Computed values

At the DFT (PBEsol) level, Zn2GaPN4 [I-4] shows a calculated smallest direct gap of 2.942 eV.
According to MS-B86bl, HgSr₂Ge [I4/mmm] has a volume of 30.6 Å³ per atom.
According to PET-OMat-S (machine-learned potential), SnGe₂SiO₈ [C2/m] has a bulk modulus of 200 GPa.
According to M11-L, CsBiF4 [P4/mmm] has an electron effective mass of 0.59 electron masses.